First-principles data

According to r2SCAN+rVV10//rev-vdW-DF2, the reaction AlH(CH3)* → AlH* + CH3* on Al/Cu-terminated θ-CuAl2(101) (remark: this method puts whole depositions too far uphill) has a reaction energy relative to isolated adsorbed species, without coadsorbate interactions of 0.09 eV.